DFT results

KCuTe (P63/mmc) | HSE06 hybrid DFT | calculated bandgap energy 1.60 eV
NaInF4 (I41/amd) | HSE06 hybrid DFT | calculated bandgap energy 5.96 eV